First-principles data

formula, space group, functional, result
Cs2OS2Si, P-1, r2SCAN+rVV10, electron density-of-states effective mass 0.44 m_e; effective density of states in the conduction band at room temperature 7.3e+18 per cm³; ΔE to next CB 0.76 eV; valence-band hole effective mass 9.3 m_e; m_h* (DOS) 11 m_e; effective DOS N_v (T = 300 K) 9.3e+20 per cm³
Al2SrTe4, Cccm, r2SCAN+rVV10, electron density-of-states effective mass 0.32 m_e; effective density of states in the conduction band at room temperature 4.4e+18 per cm³; ΔE to next CB 0.89 eV; valence-band hole effective mass 0.64 m_e; m_h* (DOS) 1.4 m_e; effective DOS N_v (T = 300 K) 4.1e+19 per cm³
wurtzite MgSe, P63mc, r2SCAN+rVV10, electron density-of-states effective mass 0.22 m_e; effective density of states in the conduction band at room temperature 2.5e+18 per cm³; ΔE to next CB 1.19 eV; valence-band hole effective mass 1.3 m_e; m_h* (DOS) 1.8 m_e; effective DOS N_v (T = 300 K) 6e+19 per cm³
Br8MnPb2Sr, P2/m, r2SCAN+U+rVV10, electron density-of-states effective mass 2.9 m_e; effective density of states in the conduction band at room temperature 1.2e+20 per cm³; ΔE to next CB (same spin) 0.04 eV; valence-band hole effective mass 1.2 m_e; m_h* (DOS) 1.7 m_e; effective DOS N_v (T = 300 K) 5.6e+19 per cm³
CsH9K2Mg3, R-3m, r2SCAN meta-GGA, electron density-of-states effective mass 0.43 m_e; effective density of states in the conduction band at room temperature 7e+18 per cm³; ΔE to next CB 1.62 eV; valence-band hole effective mass 1.1 m_e; m_h* (DOS) 2.4 m_e; effective DOS N_v (T = 300 K) 9.4e+19 per cm³
FeLiO9P3, P212121, r2SCAN+U, electron density-of-states effective mass 15 m_e; effective density of states in the conduction band at room temperature 1.5e+21 per cm³; ΔE to next CB (same spin) 0.00 eV; opposite-spin CB edge relative to the overall CB minimum 0.38 eV; m_h* (DOS) 13 m_e; effective DOS N_v (T = 300 K) 1.2e+21 per cm³
B6Cu9O22Ti2, P-1, r2SCAN meta-GGA, electron density-of-states effective mass 14 m_e; effective density of states in the conduction band at room temperature 1.4e+21 per cm³; ΔE to next CB (same spin) 0.01 eV; m_h* (DOS) 11 m_e; effective DOS N_v (T = 300 K) 9.3e+20 per cm³; spacing between the uppermost valence band and the next one of like spin 0.04 eV
MnO5PbPu, C2/c, r2SCAN+U, electron density-of-states effective mass 4.5 m_e; effective density of states in the conduction band at room temperature 2.4e+20 per cm³; ΔE to next CB (same spin) 0.02 eV; opposite-spin CB edge relative to the overall CB minimum 0.87 eV; valence-band hole effective mass 3.8 m_e; m_h* (DOS) 4.0 m_e
Ru(NH3)2(NO)Cl3, P21/c, r2SCAN+rVV10, electron density-of-states effective mass 6.0 m_e; effective density of states in the conduction band at room temperature 3.6e+20 per cm³; ΔE to next CB 0.00 eV; valence-band hole effective mass 12 m_e; m_h* (DOS) 11 m_e; effective DOS N_v (T = 300 K) 8.7e+20 per cm³
Ba2BiSbZn, Cmc21, r2SCAN+rVV10, electron density-of-states effective mass 0.14 m_e; effective density of states in the conduction band at room temperature 1.3e+18 per cm³; ΔE to next CB 0.77 eV; valence-band hole effective mass 0.30 m_e; m_h* (DOS) 0.36 m_e; effective DOS N_v (T = 300 K) 5.3e+18 per cm³
SrV2F12, P-4m2, r2SCAN+rVV10, electron density-of-states effective mass 8.4 m_e; effective density of states in the conduction band at room temperature 6.1e+20 per cm³; ΔE to next CB 0.02 eV; valence-band hole effective mass 30 m_e; m_h* (DOS) 16 m_e; effective DOS N_v (T = 300 K) 1.6e+21 per cm³
MgTe, P42/mnm, r2SCAN+rVV10, electron density-of-states effective mass 0.21 m_e; effective density of states in the conduction band at room temperature 2.3e+18 per cm³; ΔE to next CB 0.21 eV; valence-band hole effective mass 1.1 m_e; m_h* (DOS) 1.8 m_e; effective DOS N_v (T = 300 K) 5.8e+19 per cm³
C22H22Cl2S2, P-1, r2SCAN+rVV10, electron density-of-states effective mass 4.3 m_e; effective density of states in the conduction band at room temperature 2.2e+20 per cm³; ΔE to next CB 0.58 eV; valence-band hole effective mass 4.0 m_e; m_h* (DOS) 5.3 m_e; effective DOS N_v (T = 300 K) 3.1e+20 per cm³
NaPO3, P-1, r2SCAN meta-GGA, electron density-of-states effective mass 0.53 m_e; effective density of states in the conduction band at room temperature 9.7e+18 per cm³; ΔE to next CB 1.99 eV; valence-band hole effective mass 17 m_e; m_h* (DOS) 15 m_e; effective DOS N_v (T = 300 K) 1.4e+21 per cm³
Li2NbS3, P-1, r2SCAN meta-GGA, electron density-of-states effective mass 1.6 m_e; effective density of states in the conduction band at room temperature 5.3e+19 per cm³; ΔE to next CB 0.31 eV; valence-band hole effective mass 2.2 m_e; m_h* (DOS) 4.5 m_e; effective DOS N_v (T = 300 K) 2.4e+20 per cm³
K4La3NpTe8, R-3m, r2SCAN+rVV10, electron density-of-states effective mass 0.46 m_e; effective density of states in the conduction band at room temperature 7.7e+18 per cm³; ΔE to next CB (same spin) 0.04 eV; opposite-spin CB edge relative to the overall CB minimum 0.13 eV; valence-band hole effective mass 1.2 m_e; m_h* (DOS) 1.4 m_e